When substitutional Pt on the Li site (Pt_Li) in RbLiCrO4 in P6_3 (site fraction 1/6) is calculated with DFT-LDA, the calculated gap between filled and empty levels is 0.347 eV.
When TiV5Co5Ir in Cm is calculated with HSE06 hybrid DFT, the magnetic moment is 0.92 μB per atom.
When substitutional In on the Cd site (In_Cd) in Rb2SrCdAs2 in P-4m2 (site fraction 1/4) is calculated with r2SCAN+D3(BJ), the substitution energy is 0.39 eV.
We ran DFT (PBEsol) on Na substituting for Zr (17-fold site) in Zr5CSb3 in P63/mcm (1 in 20) and found that its substitution energy is 2.12 eV.
When the (10-10) facet of HfPtGe in P-62m (thickness t = 5.8 Å) is calculated with HISS, the work function is 4.03 eV.
When MgPbS2 in R-3m is calculated with r2SCAN+rVV10, the electron effective mass is 0.32 electron masses.
When YbAgSe2 in P212121 is calculated with SCAN+rVV10, the density of states within about 0.4 eV of the Fermi level is 0.000 states/eV per atom.
We ran r2SCAN meta-GGA on a (110) film of Y3Pt2Ni (about 12 Å thick ({110} on the underlying cubic axes), with Ir for the outermost Pt) and found that its density of states within about 0.2 eV of the Fermi level is 0.649 states/eV per atom.
We ran MS2 on Al4SnSiTe2 in I-4 (remark: doubtful: it includes the strain energy of another functional's geometry) and found that its formation energy is -0.17 eV per atom.
When the (001) facet of SiO2 in P2_1/c (thickness t = 12.3 Å) is calculated with HSE06 hybrid DFT, the ionization energy is 9.55 eV. As measured, SiO2 (amorphous) has an ionisation energy of 9.4 eV.
When substitutional Ga on the Ge site (Ga_Ge) (site 3 of 4) in a sheet of Ge4SSe3 (site fraction 1/16) is calculated with HSE06 hybrid DFT, the electron affinity is 4.09 eV.
When the (110) facet of MoRh2Zn in P4/mmm (thickness t = 5.9 Å) is calculated with HSEsol, the density of states within about 0.2 eV of the Fermi level is 0.423 states/eV per atom.
We ran SOGGA on the (11-20) facet of InSnSb in P6_3mc (thickness t = 6.4 Å) (remark: doubtful: it includes the strain energy of another functional's geometry) and found that its surface energy is 0.42 J/m².
We ran r2SCAN meta-GGA on a neutral native Pt interstitial (Pt_i) in PtGaAl4 in Fddd (24-atom supercell, elemental reference states) and found that its formation energy is -0.61 eV.
When VCr3 in Cmcm is calculated with r2SCAN meta-GGA, the density of states within about 0.2 eV of the Fermi level is 0.507 states/eV per atom.
When a neutral Pd-on-Y antisite (Pd_Y) (4-fold site) in Y3Pd2 in P4/mbm (supercell size: 30 atoms) is calculated with MS-B86bl, the density of states within about 0.4 eV of the Fermi level is 0.894 states/eV per atom.